{"formula": "In-Ga-Zn oxide (amorphous, 4:1:1 metal atomic ratio)", "case": "O atom (bonded to 2 In and 1 Ga; 3.69 Å from the defect) at interstitial H (charge +1; as a hydroxyl; nearest metals Zn at 2.4 Å, In at 2.5 Å, In at 2.6 Å, In at 2.7 Å and In at 2.7 Å)", "xc": "HSE06 on r2SCAN geometries", "remark": "such values missed their lab check; a learned potential made the glass", "¹⁷O QCC (C_Q) [MHz]": 5.23}
{"formula": "clean (111) surface of copper", "case": "surface Cu atom (bonded to 9 Cu, and to Mo of the adsorbate; level with the adsorbate-free surface's top heavy atom) beside the adsorbed product of the step MoO2Cl2 → MoO2Cl* + Cl*, coverage 1.14 per nm²", "xc": "PBEsol ΔSCF on r2SCAN+rVV10 geometries", "remark": "its lab check passed, but had no case like this; the product may have lower forms", "BE(Cu 2p3/2) relative to the Fermi edge with single-line experimental calibration [eV]": 933.00, "binding energy offset of the copper 2p3/2 photoemission peak from the substrate's own peak [eV]": 0.19}
{"formula": "HfO2 on In-terminated InP(001)", "case": "model's 2 In atoms bonded to four O and one P in the InP in a stack", "xc": "PBEsol on HSE06 geometries", "remark": "atoms' shifts narrowly missed their lab check; one small model of the interface", "mean initial-state In 3d binding energy shift relative to the average in the InP interior [eV]": -0.50, "initial-state In 3d XPS shift (minimum, referenced to the average peak position inside the InP) [eV]": -0.63, "highest initial-state In 3d core-level shift with respect to the mean in the InP interior [eV]": -0.37}
{"formula": "dried a-SiO2 substrate with strained Si exposed at the surface and free OH at 1.4 groups/nm²", "case": "reaction MoCl5 → MoCl4* + Cl* at a full inhibitor layer of aniline (bound by aniline → C6H6N* + H*; 1.4 per nm²), less one molecule per cell,, 1.45 nm² cell, gas at 10 Pa", "xc": "transition-state theory on r2SCAN+rVV10", "remark": "not checked against measurements; one patch of a glass that a learned potential made; the slab has a lower form; with estimated vibrations", "log₁₀ of the forward reaction rate per surface site (s⁻¹) at 400 °C, back reaction ignored": 4.1}
{"formula": "bare molybdenum(110)", "case": "reaction [C6H5N]H* + MoO2Br2 → [C6H5N]MoO2Br* + HBr at a full inhibitor layer of aniline (bound by aniline → C6H6N* + ½ H2; 2.6 per nm²), 1.54 nm² cell, gas at 10 Pa", "xc": "transition-state theory on rev-vdW-DF2//r2SCAN+rVV10", "remark": "not checked against measurements; with estimated vibrations", "Arrhenius E_a of the reaction from the adsorbed state at 400 °C [eV]": 1.51, "log10[k(400 °C)/s⁻¹] for the adsorbed precursor state reacting": 1.9, "log10 of the back-reaction rate constant in s⁻¹ at 400 °C": 6.6, "log10 of the probability of reaction per gas-surface collision at 400 °C": -10.4}
{"formula": "BN", "sg": "F-43m", "case": "point defect Ga_B, neutral, 1e20 defects/cm³", "xc": "HSE06 (partly with r2SCAN force constants) + T-matrix and Boltzmann transport", "remark": "the same calculation in r2SCAN missed its lab check", "thermal conductivity (lattice part, 200 K) [W/mK]": 556, "thermal conductivity (lattice part, 400 K) [W/mK]": 332, "thermal conductivity (lattice part, 600 K) [W/mK]": 283}
{"formula": "Si(111) with one H bonded to every outermost Si atom", "case": "etch step (*Si)SiHF2 → *SiH + SiF2(g) (SiF2 leaving), 1.15 nm² cell", "xc": "r2SCAN+rVV10", "bond distance of the new Si–H bond in the final state [Å]": 1.50}
{"formula": "ion-pair production in the gas phase (e + IrOF2 → IrF2⁺ + O⁻ + e)", "xc": "B2GP-PLYP-D3(BJ)//ωB97X-D3(BJ)", "remark": "not checked against measurements", "minimum energy thermochemically required for the reaction at 0 K [eV]": 13.61}
{"formula": "Cp-to-CHCHCHCHCH conversion on Ir(111) (both species adsorbed)", "xc": "r2SCAN+rVV10//rev-vdW-DF2", "remark": "the same calculation in rev-vdW-DF2 missed its lab check", "energy barrier for the surface reaction from the adsorbed initial state [eV]": 1.17}
{"formula": "AlN", "sg": "F-43m", "case": "S on N's site at the intrinsic stacking fault on (111), charge +1, relative to its site in the bulk on the polar fault's lower-energy side", "xc": "r2SCAN (VASP)", "remark": "not checked against measurements; uncertain by about 0.02 eV from the potential step across the fault", "relative energy of the site in a hexagonally stacked layer 0.3 Å from the fault centre towards the anion-terminated face [eV]": 0.507, "segregation energy in a hexagonally stacked layer 2.2 Å from the fault centre towards the cation face [eV]": 0.147, "relative defect energy ΔE at a cubic (k) site 2.8 Å from the fault mid-plane towards the anion-polar face [eV]": 0.542, "E_seg (cubic stacking, 4.7 Å from the fault midplane toward the cation face) [eV]": -0.078, "E_seg (cubic stacking, 12.3 Å from the fault midplane toward the cation face) [eV]": 0.003}
{"formula": "CaRhSn2", "sg": "Cmcm", "case": "r2SCAN structure, axes a < c < b", "xc": "GGA-PBEsol", "ballistic conductance per unit area across the (001) plane [×10¹⁵ S/m²]": 0.392, "ballistic conductance per unit area across the (100) plane [×10¹⁵ S/m²]": 0.463, "ballistic conductance per unit area across the (010) plane [×10¹⁵ S/m²]": 0.326, "ballistic conductance per unit area across the (110) plane [×10¹⁵ S/m²]": 0.453, "ballistic conductance per unit area across the (101) plane [×10¹⁵ S/m²]": 0.454, "ballistic conductance per unit area across the (011) plane [×10¹⁵ S/m²]": 0.394}
{"formula": "antipolar orthorhombic (Pbca) ZrO2 with Mg on 3.12% of the cation sites and compensating vacancies on 1.56% of the O sites", "case": "clamped to the polar phase's (001) plane at -1% biaxial strain, in its own lowest orientation, one quasi-random Zr31MgO63 cell", "xc": "r2SCAN+rVV10", "remark": "not checked against measurements", "short lattice constant of the pseudocubic cell [Å]": 5.008, "intermediate pseudocubic lattice parameter [Å]": 5.118, "longest pseudocubic axis [Å]": 5.209}
{"formula": "gaseous TiClBr3", "case": "name: tribromochlorotitanium", "xc": "ωB97X-D3(BJ)", "Ti–Cl separation [Å]": 2.153, "central atom–ligand distance d(Ti–Br) [Å]": 2.299, "bond angle ∠(Br–Ti–Br) [degrees]": 109, "Br–Ti–Cl angle [degrees]": 110}
{"formula": "β-Ga2O3", "case": "point defect Bi_Ga, charge +2, on the Ga site with 6 O at 1.94 to 2.07 Å, atom: Ga with 6 O at 1.90 to 2.16 Å, 3.2 Å from the defect", "xc": "PBEsol ΔSCF on r2SCAN geometries", "remark": "such values missed their lab check, which had only other elements", "Ga 2p XPS chemical shift vs. the equivalent site in the defect-free crystal [eV]": 0.83, "ΔE_B(Ga 2p) relative to the perfect-crystal Ga site average [eV]": 0.77}
{"formula": "In-Ga-Zn oxide (amorphous, 2:1:2 metal atomic ratio)", "case": "In atom (neighbours O at 2.14, 2.14, 2.15, 2.16 and 2.18 Å; nearest metal Zn at 2.93 Å; 4.56 Å from the defect) at an O vacancy (charge +1; the missing O was bonded to 2 In and 1 Zn; nearest metals In at 2.0 Å, In at 2.1 Å, Zn at 2.3 Å, Zn at 2.9 Å and Ga at 3.6 Å)", "xc": "HSE06 on r2SCAN geometries", "remark": "a learned potential made the glass; it may ionize in a larger cell; this form is never the stable one in HSE06", "s-orbital spin population in the atom's PAW sphere [electrons]": 0.004, "p-orbital spin population in the atom's PAW sphere [electrons]": 0.000, "d contribution to the atomic spin moment inside the PAW sphere [electrons]": 0.000}
{"formula": "Zn-Hf co-doped h-BN-like GaN (25% Zn, 25% Hf of cation sites), constrained to be planar", "case": "stress-free, one quasi-random Ga24Zn12Hf12N48 cell", "xc": "GGA-PBEsol", "remark": "not checked against measurements", "ΔE vs. wurtzite (B4) [meV per formula unit]": 178.3}
{"formula": "gas-phase reaction SiH2I2 → SiHI + HI", "xc": "ωB97M-V//PBE0-D3(BJ)", "ΔrH(298 K) [kJ/mol]": 246.5, "reaction free energy at 298 K and 1 bar [kJ/mol]": 201, "reaction free energy at 500 K and 1 bar [kJ/mol]": 170, "reaction free energy at 700 K and 1 bar [kJ/mol]": 139}
{"formula": "aqueous conversion of [In(C4H3O4)(OH)(H2O)4]⁺ (octahedral, singlet, ligand bound by 1 carboxyl O, protonated at carboxyl O) to [In(C4H3O4)(OH)(H2O)3]⁺ (octahedral, singlet, ligand bound by 2 carboxyl O, protonated at carboxyl O)", "case": "balanced by liquid water; ligand, in any protonation state: maleate", "xc": "ωB97M-V/SMD//B3LYP-D4 with no outer waters", "remark": "not checked against measurements", "Gibbs energy change under standard-state conditions at 25 °C [kJ/mol]": -0.8}
{"formula": "ion-pair production in the gas phase (e + IrH2F2 → IrHF2⁺ + H⁻ + e)", "xc": "PBE0-D3(BJ)//ωB97X-D3(BJ)", "remark": "not checked against measurements", "minimum energy thermochemically required for the reaction at 0 K [eV]": 12.20}
{"formula": "gaseous Hguan", "case": "name: N,N'-diisopropyl-N'',N''-dimethylguanidine", "xc": "ωB97X-D3(BJ)", "partial charge (Hirshfeld) of the C not bound to any H [e]": 0.14, "q_Hirshfeld(NH group) [e]": -0.04}
{"formula": "gaseous TiF2Cl2", "case": "name: dichlorodifluorotitanium", "xc": "ωB97X-D3(BJ)", "zero-point energy [eV]": 0.213, "harmonic frequency of the softest vibrational mode [cm-1]": 126, "largest harmonic wavenumber [cm-1]": 809}
{"formula": "bulk solid phase of Al2O3", "sg": "R-3c", "case": "etch reaction 1/2 Al2O3(s) + 3 H(Me2amd)(g) → Al(Me2amd)3(g) + 1.5 H2O(g) (Me2amd = N,N'-dimethylacetamidinate)", "xc": "RPBE//r2SCAN+rVV10", "remark": "only r2SCAN+rVV10 has a lab check's verdict", "ΔE_rxn per atom removed (overall reaction) [eV]": 1.40}
{"formula": "amorphous InGaZnO4 with 6.9 OH per nm²", "case": "C atom (bonded to 3 H and C) of intact adsorbed acetic acid, coverage 0.86 per nm²", "xc": "HSE06 ΔSCF on r2SCAN+rVV10 geometries", "remark": "not checked against measurements; one small patch, and a learned potential made the glass; the surface is metastable, as it has a lower form", "C 1s binding energy shift relative to C bonded to 3 H and C in gas-phase AcOH [eV]": -0.94}
{"formula": "bare ruthenium(0001)", "case": "reaction Ru(EtCp)2 → C14H17Ru* + H* (by C-H scission; Ru(EtCp)2 = bis(ethylcyclopentadienyl)ruthenium) at a full inhibitor layer of C6H6 (bound by C6H6 → C6H6*; 2.5 per nm²), less one molecule per cell,, 1.57 nm² cell", "xc": "r2SCAN+rVV10", "remark": "not checked against measurements; the inhibitors move aside, over an unknown barrier", "apparent barrier (transition state vs. separated reactants) [eV]": 0.13, "activation energy E_a referenced to the adsorbed state [eV]": 1.09, "increase in TS energy caused by the inhibitor, relative to the uninhibited surface, each at its best site [eV]": 2.43, "reaction energy to the adsorbed products, relative to the separated reactants [eV]": -1.40}